First-principles data

We ran DFT-HSE06 on Ge on Al's site next to interstitial N in wurtzite AlN (P63mc) (charge +1, spin 1/2, about Cs symmetry, nucleus: N with 1 N at 1.34 Å, 1 Ge at 1.83 Å and 1 Al at 1.88 Å, part of the defect and with the most spin) and found that its ¹⁴N A-tensor eigenvalue of smallest magnitude is -7.38 MHz, its ¹⁴N HFC principal value Aii (second largest in magnitude) is -8.59 MHz, its ¹⁴N HFC tensor principal value of greatest magnitude is 81.9 MHz and its core spin-polarisation contribution to the ¹⁴N Fermi contact term is -29.9 MHz.